amorphous ternary oxide containing indium and zinc in a mole ratio of 1 to 1, In atom (bonded to 5 O at 2.03 to 2.36 Å), defect-free quenched configuration #5; HSE06 on r2SCAN geometries (remark: such values missed their lab check, which had only other elements; a learned potential made the glass); ¹¹⁵In quadrupolar coupling constant C_Q -352 MHz
Si0.5Ge0.5(100), with OH on each dimer's Si and H on its Ge, on alternate sides of the row, band of the bend of OH bonded to Si (mixed with the Si-O stretch of OH bonded to Si; motion of the slab's own bonds; one mode per cell) at the reacting site before the step O-H* + Hf(NMe2)4 → O-Hf(NMe2)3* + HNMe2, 1.2 nm² cell; r2SCAN+rVV10 (remark: one random arrangement of the alloy); relative contribution of the named vibration to the band 39 %
clean Al(111), ordered monolayer of the alkyne C8H6 (R-C≡CH → RCC* + ½ H2, R = phenyl), surface density 4.15 molecules per nm², 2 in each cell; rev-vdW-DF2 (remark: this kind of calculation missed its lab check; such changes were mostly too negative; a thicker slab binds a little more weakly); work function change upon coating -0.82 eV
Ge(111) with a monolayer of H (one on each outermost Ge atom), etch step (*Ge)SiCl3 + H2O(g) → *GeH + SiCl3(OH)(g) (H2O breaking the last Si-Ge back bond), in-plane cell area of 1.25 nm²; RPBE//r2SCAN+rVV10 (remark: r2SCAN+rVV10 missed its lab check on barriers); E_act (adsorbed reactants → TS) 1.51 eV; transition state energy E_TS referenced to the free reactants 1.58 eV; backward barrier from the surface-bound products 2.32 eV; overall activation energy (maximum energy rise from any state to any later state, desorption included) 1.58 eV
the reaction IrO(CH2CHCHCH2)* → IrO* + CH2CHCHCH2* on Ir(100); harmonic transition-state theory on optB88-vdW//rev-vdW-DF2 (remark: the same calculation in rev-vdW-DF2 missed its lab check on barriers; the surface itself rearranges; only an estimate, as no saddle converged); log₁₀ of the forward rate constant k_f (s⁻¹) at 200 °C 1.6; log₁₀ of the forward rate constant k_f (s⁻¹) at 300 °C 3.5; log₁₀ of the forward rate constant k_f (s⁻¹) at 400 °C 4.7; log10 k_b (s⁻¹ per site, unit coverages) at 300 °C -6.3
Y at the coincidence interface of Mo(110) with Al-terminated α-Al2O3(0001), one solute atom per 0.77 nm², matched at 11:4 surface cells, rotated by 7.1°, Al2O3 strained by 2.4% and -3.9%; GGA-PBEsol (remark: the same calculation in r2SCAN missed its lab check; an idealized interface, with no sites tried inside the Al2O3; the cell's two interfaces act on each other across the thin layer); Δ(2γ_int) per solute atom in the Rice-Wang model, solute on the Mo fracture surface (negative = embrittling) -0.22 eV
5-atom cobalt nucleus on the surface of monolayer MoTe2, minimum-energy configuration found, non-reacted with the surface; r2SCAN+rVV10 (remark: this method missed its lab check; an atom lies within the surface; rests on an intact structure that is metastable against reacting with the surface); mean adsorption energy per atom relative to free atoms (positive = exothermic) 2.89 eV
wurtzite-phase AlN(0001) layer between two platinum (111) contacts held at the same potential, 8 cation planes thick, fcc Pt strained to fit the film, abrupt single-domain model, with 2/3 N added for each outermost cation at its top interface, polarized away from the top interface; PBEsol on r2SCAN+rVV10 geometries (remark: not checked against measurements; an electrode reconstructed; an electrode reconstructed in the reference capacitor; includes any change in the interface's reconstruction); nitrogen addition energy measured from the stoichiometric interface, with an uncorrected N2 reference at 0 K 1.69 eV per N added